Formula	Symmetry	Theory	Lowest optical phonon at the zone centre (negative if imaginary) [cm⁻¹]
ZnGa2SnN4	Pmm2	GGA-PBEsol	113.1